Calculated properties

Formula  Space group  Case  Theory  Remark  Result
AlIrTiMg  F-43m  (110) surface, 17.5-Å-thick slab  r2SCAN meta-GGA  -  work function φ 4.12 eV
CdI2-type HfTe2  -  Cd substitutional on Hf, site fraction 1/9  r2SCAN+D3(BJ)  -  substitution energy 3.04 eV
3R-GaSe  -  Cr substitutional on Ga (site 1 of 2), site fraction 1/14  r2SCAN+D3(BJ)  -  substitution energy 1.60 eV
Sn4Ni2Ca3  C2/m  -  r2SCAN meta-GGA  -  heat of formation -0.54 eV/atom
Zr2CuLaN4  P21/m  Pb substitutional on Cu, site fraction 1/4  GGA-PBEsol  -  substitution energy 4.24 eV
TaAg3SSe3  R3m  neutral missing S atom, pure-element reservoirs, 32-atom supercell  HSE06 hybrid DFT  doubtful: it includes the strain energy of another functional's geometry  ΔE_f 2.53 eV
Cu2Bi2SrBaS6  Amm2  -  WC  doubtful  hole eff. mass (directional harmonic avg.) 1.799 m0
Ga5N4As  R3m  P substitutional on N (site 2 of 4), site fraction 1/16  MACE-MPA-0 (machine-learned potential)  -  substitution energy 2.01 eV